DFT results

| Formula | System | Functional | Remark | Result |
|---|---|---|---|---|
| gas-phase reaction LaCl2(SMe) → LaCl2 + SMe | - | ωB97M-V//PBE0-D3(BJ) | not checked against measurements | bond dissociation enthalpy at 298 K 371.6 kJ/mol; Gibbs energy of reaction at 298 K and 1 bar 327 kJ/mol; Gibbs energy of reaction at 500 K and 1 bar 294 kJ/mol; Gibbs energy of reaction at 700 K and 1 bar 261 kJ/mol |
| the gas-phase reaction RhCp(CO)(thf) → RhCp(CO) + THF | thf: tetrahydrofuran | ωB97M(2)//PBE0-D3(BJ) | not checked against measurements; a ground state's spin is unsure | bond dissociation enthalpy at 298 K 107.3 kJ/mol |
| gas-phase reaction P(OiPr)3 → P(OiPr)2 + OiPr | - | ωB97M(2)//PBE0-D3(BJ) | not checked against measurements | bond dissociation enthalpy at 298 K 399.0 kJ/mol |
| gas-phase reaction GaCl2(NMe2) → GaCl2 + NMe2 | - | r2SCAN-D4//PBE0-D3(BJ) | not checked against measurements | bond dissociation enthalpy at 298 K 283.3 kJ/mol |
| gas-phase reaction Os(CO)3 → Os(CO)2 + CO | - | ωB97M(2)//PBE0-D3(BJ) | this method missed its lab check; spin-orbit coupling is treated only roughly; a ground state's spin is unsure | bond dissociation enthalpy at 298 K 211.3 kJ/mol |
| the gas-phase reaction YCp2(NiPr2) → YCp2 + NiPr2 | - | ωB97M(2)//PBE0-D3(BJ) | not checked against measurements | bond dissociation enthalpy at 298 K 354.0 kJ/mol |
| gas-phase reaction Sn(NMe2)2 → Sn(NMe2) + NMe2 | - | CCSD(T)//PBE0-D3(BJ) | not checked against measurements | bond dissociation enthalpy at 298 K 252.1 kJ/mol |
| gas-phase reaction ZnMeBr → ZnMe + Br | - | r2SCAN-D4//PBE0-D3(BJ) | - | bond dissociation enthalpy at 298 K 400.1 kJ/mol |
| gas-phase reaction ZnCl(StBu) → ZnCl + StBu | - | ωB97M(2)//PBE0-D3(BJ) | not checked against measurements | bond dissociation enthalpy at 298 K 334.2 kJ/mol |
| the gas-phase reaction MnCl → Mn + Cl | - | PBE0-D3(BJ) | - | bond dissociation enthalpy at 298 K 368.2 kJ/mol; reaction entropy at 298 K and 1 bar 85 J/(mol K) |
| the gas-phase reaction Zr(NMe2)(OH)3 → Zr(NMe2)(OH)2 + OH | - | ωB97M-V//PBE0-D3(BJ) | not checked against measurements | bond dissociation enthalpy at 298 K 518.7 kJ/mol; Gibbs energy of reaction at 298 K and 1 bar 479 kJ/mol; Gibbs energy of reaction at 500 K and 1 bar 452 kJ/mol; Gibbs energy of reaction at 700 K and 1 bar 426 kJ/mol |
| gas-phase reaction RuCp(allyl)(CO) → RuCp(allyl) + CO | - | PBE0-D3(BJ) | this method missed its lab check | bond dissociation enthalpy at 298 K 220.7 kJ/mol; reaction entropy at 298 K and 1 bar 161 J/(mol K) |
| the gas-phase reaction SbBr3 → SbBr2 + Br | - | r2SCAN-D4//PBE0-D3(BJ) | - | bond dissociation enthalpy at 298 K 271.1 kJ/mol |
| gas-phase reaction BCl2(OEt) → BCl(OEt) + Cl | - | ωB97M(2)//PBE0-D3(BJ) | not checked against measurements | bond dissociation enthalpy at 298 K 503.9 kJ/mol |
| gas-phase reaction Zr(NiPr2)4 → Zr(NiPr2)3 + NiPr2 | - | ωB97M-V//PBE0-D3(BJ) | not checked against measurements; the functionals disagree widely | bond dissociation enthalpy at 298 K 344.4 kJ/mol; Gibbs energy of reaction at 298 K and 1 bar 272 kJ/mol; Gibbs energy of reaction at 500 K and 1 bar 224 kJ/mol; Gibbs energy of reaction at 700 K and 1 bar 178 kJ/mol |
| gas-phase reaction GeMe2(NH2)2 → GeMe2(NH2) + NH2 | - | ωB97M-V//PBE0-D3(BJ) | not checked against measurements | bond dissociation enthalpy at 298 K 364.2 kJ/mol; Gibbs energy of reaction at 298 K and 1 bar 314 kJ/mol; Gibbs energy of reaction at 500 K and 1 bar 280 kJ/mol; Gibbs energy of reaction at 700 K and 1 bar 246 kJ/mol |
| gas-phase reaction PbF2 → PbF + F | - | CCSD(T)//PBE0-D3(BJ) | spin-orbit coupling is treated only roughly | bond dissociation enthalpy at 298 K 426.8 kJ/mol |
| gas-phase reaction Ti(NMe2)3(acac) → Ti(NMe2)3 + acac | acac: acetylacetonato | CCSD(T)//PBE0-D3(BJ) | not checked against measurements | bond dissociation enthalpy at 298 K 451.1 kJ/mol |
| gas-phase reaction Mo(nPr)F5 → MoF5 + nPr | - | ωB97M(2)//PBE0-D3(BJ) | - | bond dissociation enthalpy at 298 K 114.6 kJ/mol |
| gas-phase reaction Ta(CF3)Cl4 → TaCl4 + CF3 | - | CCSD(T)//PBE0-D3(BJ) | - | bond dissociation enthalpy at 298 K 203.2 kJ/mol |
| gas-phase reaction GeMe(OMe)3 → GeMe(OMe)2 + OMe | - | ωB97M-V//PBE0-D3(BJ) | not checked against measurements | bond dissociation enthalpy at 298 K 379.9 kJ/mol; Gibbs energy of reaction at 298 K and 1 bar 327 kJ/mol; Gibbs energy of reaction at 500 K and 1 bar 289 kJ/mol; Gibbs energy of reaction at 700 K and 1 bar 251 kJ/mol |
| gas-phase reaction W(SiMe3)F5 → WF5 + SiMe3 | - | ωB97M(2)//PBE0-D3(BJ) | not checked against measurements | bond dissociation enthalpy at 298 K 197.5 kJ/mol |
| the gas-phase reaction Cu(hfac)(NH3) → Cu(hfac) + NH3 | hfac: hexafluoroacetylacetonato | ωB97M(2)//PBE0-D3(BJ) | this method missed its lab check | bond dissociation enthalpy at 298 K 146.1 kJ/mol |
| the gas-phase reaction RhCp(CO)(PEt3) → RhCp(PEt3) + CO | - | ωB97M(2)//PBE0-D3(BJ) | not checked against measurements; a ground state's spin is unsure | bond dissociation enthalpy at 298 K 246.7 kJ/mol |
| the gas-phase reaction Mo(PF3)6 → Mo(PF3)5 + PF3 | - | PBE0-D3(BJ) | this method missed its lab check | bond dissociation enthalpy at 298 K 188.4 kJ/mol; reaction entropy at 298 K and 1 bar 205 J/(mol K) |
| gas-phase reaction InMe2(OCH2CF3) → InMe2 + OCH2CF3 | - | r2SCAN-D4//PBE0-D3(BJ) | not checked against measurements | bond dissociation enthalpy at 298 K 340.3 kJ/mol |
| gas-phase reaction TaMeF4 → TaMeF3 + F | - | PBE0-D3(BJ) | - | bond dissociation enthalpy at 298 K 576.8 kJ/mol; reaction entropy at 298 K and 1 bar 148 J/(mol K) |
| gas-phase reaction Nb(NtBu)(OiPr)3 → Nb(NtBu)(OiPr)2 + OiPr | - | PBE0-D3(BJ) | not checked against measurements | bond dissociation enthalpy at 298 K 440.9 kJ/mol; reaction entropy at 298 K and 1 bar 225 J/(mol K) |
| gas-phase reaction V(nPr)4 → V(nPr)3 + nPr | - | r2SCAN-D4//PBE0-D3(BJ) | - | bond dissociation enthalpy at 298 K 189.9 kJ/mol |
| gas-phase reaction In(NEt2) → In + NEt2 | - | CCSD(T)//PBE0-D3(BJ) | not checked against measurements; spin-orbit coupling is treated only roughly | bond dissociation enthalpy at 298 K 247.9 kJ/mol |
| the gas-phase reaction GaH2(OtBu) → GaH2 + OtBu | - | CCSD(T)//PBE0-D3(BJ) | not checked against measurements | bond dissociation enthalpy at 298 K 410.6 kJ/mol |
| gas-phase reaction BiH2(iPr) → BiH2 + iPr | - | ωB97M(2)//PBE0-D3(BJ) | not checked against measurements | bond dissociation enthalpy at 298 K 186.7 kJ/mol |